Simulation summary

| Compound | Symmetry | Method | Result |
|---|---|---|---|
| Lu$_3$Os | Pnma | r2SCAN | ρλ product along the least favorable axis 40.2 ×10⁻¹⁶ Ω m² |
| La3Ge5 | Cmcm | r2SCAN | λ at the reflectance dip 660 nm; reflectance at the local minimum of the reflection spectrum 45 % |
| MoOF3 | Cm | r²SCAN+U+rVV10 | elastic constant C$_{11}$ 176 GPa; elastic constant C$_{12}$ 10.1 GPa; elastic constant C$_{13}$ 110 GPa; elastic constant C$_{22}$ 49.0 GPa; elastic constant C$_{23}$ 10.5 GPa; elastic constant C$_{33}$ 179 GPa |
| ScRh3 | P63/mmc | r2SCAN | closest Rh–Rh contact distance 2.72 Å; minimum Sc–Rh interatomic distance 2.76 Å |
| K$_4$O$_8$TlY$_3$ | R$\bar{3}$m | r2SCAN | Y 4d PDOS per atom integrated over occupied states 1.2; occupied Y 4d band center relative to the valence band maximum -1.78 eV; O 2p PDOS per atom integrated over occupied states 5.0; occupied O 2p band center relative to the valence band maximum -1.19 eV |
| LiCuNpS3 | Cmcm | r2SCAN | average volume per atom 20.2 Å^3/atom |
| Sc3Ru2Ir | P-3m1 | r2SCAN | unscreened free-carrier plasma energy ħω_p 6.74 eV; minimum unscreened plasma energy over polarizations 6.68 eV; ħω of the lowest plasmon 11.54 eV; solar-weighted absorptance of an optically thick sample 41 %; T$_{vis}$ of a 10 nm film 33 %; spectral width of the hyperbolic regime 0.00 eV |
| ordered Hf$_{0.2}$Zr$_{0.6}$Ti$_{0.2}$ | Cmcm | r2SCAN | enthalpy of formation 0.06 eV per atom |
| AuZn$_3$ | Pmmn | r2SCAN | Au 5d PDOS per atom integrated over occupied states 9.8; centre of gravity of the occupied Au 5d states with respect to the Fermi energy -5.53 eV; Zn 3d PDOS per atom integrated over occupied states 10; centre of gravity of the occupied Zn 3d states with respect to the Fermi energy -8.02 eV |
| BaCdHP | R$\bar{3}$m | r2SCAN | Ba 5p PDOS per atom integrated over occupied states 6.0; occupied Ba 5p band center relative to the valence band maximum -13.00 eV; Cd 4d PDOS per atom integrated over occupied states 10; occupied Cd 4d band center relative to the valence band maximum -8.39 eV; P 3p PDOS per atom integrated over occupied states 4.8; occupied P 3p band center relative to the valence band maximum -1.52 eV |
| Cd$_3$Cs$_4$F$_{12}$Rb | Im$\bar{3}$m | r2SCAN | average volume per atom 19.5 Å^3/atom |
| Cd2SnSiAs4 | I-42m | r²SCAN+rVV10 | ε$_1$ at 633 nm 12; ε″(633 nm) 5.0 |
| Ni$_2$O$_5$Sr$_3$ | Immm | r²SCAN+U shifted to the HSE06 gap | refractive index in the long-wavelength limit 2.10; ε$_{inf}$ 4.40; refractive index at a wavelength of 589 nm 2.20; long-wavelength birefringence 0.190; birefringence at a wavelength of 589 nm 0.260; direct absorption onset at α = 1 μm⁻¹ 2.72 eV |
| C$_{15}$H$_{17}$NO$_2$S | P$\bar{1}$ | HSE06 | calculated lowest direct bandgap 4.49 eV; calculated band gap including spin-orbit coupling 4.48 eV |
| Li$_4$MnNi$_3$O$_{16}$P$_4$ | Pm | r²SCAN+U | magnetic ordering (Curie) temperature 32 K; T$_{MFA}$ 49 K; Θ$_{CW}$ -37 K; magnon bandwidth 15 meV; magnon stiffness constant D 86 meV Å²; exchange stiffness constant 0.37 pJ/m |
| MnPTi | Pnma | r²SCAN with spin–orbit coupling | μ₀M_spin 0.61 T |